First-principles data

Q: What does r2SCAN+rVV10 give for SiH$_{2}$Cl$_{2}$ on 1 ML Cl-capped Si(111) (one Cl atop each top Si) (molecularly adsorbed at 0.87 per nm²)?
A: The E$_{def}$(surface) is 0.00 eV, the ΔE$_{def}$ of the adsorbate is 0.00 eV, the adsorbate-slab interaction energy, excluding deformation energies is -0.25 eV, the non-local dispersion part of the adsorption energy is -0.18 eV, the ΔZPE_ads is 0.01 eV and the highest harmonic wavenumber of the adsorbate is 2278 cm^-1.

Q: What does r2SCAN+rVV10 give for IF$_{5}$ adsorbed on the α-cristobalite SiO$_{2}$ (101) surface (4.9 single silanols nm⁻²) (molecularly adsorbed at 0.61 per nm²)?
A: The E$_{def}$(surface) is 0.20 eV, the ΔE$_{def}$ of the adsorbate is 0.08 eV, the adsorbate-slab interaction energy, excluding deformation energies is -1.00 eV, the non-local dispersion part of the adsorption energy is -0.22 eV, the ΔZPE_ads is 0.02 eV and the highest harmonic wavenumber of the adsorbate is 682 cm^-1.

Q: What does r2SCAN+rVV10 give for Si2H6 adsorbed on hydroxylated monoclinic HfO2(-111), with 2.3 terminal OH, 2.3 bridging OH and 2.3 H2O per nm² (coverage 0.76 per nm², intact)?
A: The E$_{def}$(surface) is 0.03 eV, the ΔE$_{def}$ of the adsorbate is 0.02 eV, the adsorbate-slab interaction energy, excluding deformation energies is -0.58 eV and the non-local dispersion part of the adsorption energy is -0.31 eV.

Q: What does r2SCAN+rVV10 give for SbI$_{3}$ on hydroxylated α-Al$_{2}$O$_{3}$(0001) with 15.3 bridging OH per nm² (molecularly adsorbed at 0.73 per nm²)?
A: The E$_{def}$(surface) is 0.49 eV, the ΔE$_{def}$ of the adsorbate is 0.21 eV, the adsorbate-slab interaction energy, excluding deformation energies is -1.94 eV, the non-local dispersion part of the adsorption energy is -0.52 eV, the ΔZPE_ads is 0.01 eV and the highest harmonic wavenumber of the adsorbate is 171 cm^-1.